Simulation summary

crystal; symmetry; system; lab value; functional; remark; result
MoSiC2; P63mc; -; -; DFT (PBEsol); -; ΔEf 0.28 eV atom⁻¹
ScAgSe2; P-3m1; +0.75% biaxial strain in the (0001) plane; unstrained ScAgSe2 (orthorhombic, AgErSe2 type, P212121): density 5.33 g/cm³ (X-ray density); DFT (PBEsol); -; "lattice constant a 3.886 Å; length of lattice vector c 6.418 Å; D_calc 6.149 g cm⁻³; average nearest-neighbor distance ⟨dNN⟩ 2.736 Å; minimum distance from Sc to its nearest neighbors 2.714 Å; distance from Sc to its farthest first-shell neighbor 2.714 Å"
TaVC; P3m1; -; -; DFT (PBEsol); -; intrinsic resistivity at 300 K 25.3 uOhm cm
NiAs-type PtSn; -; -; -; PET-MAD-S 1.6 (machine-learned potential); without LO-TO splitting; highest optical phonon frequency at Γ 185 1/cm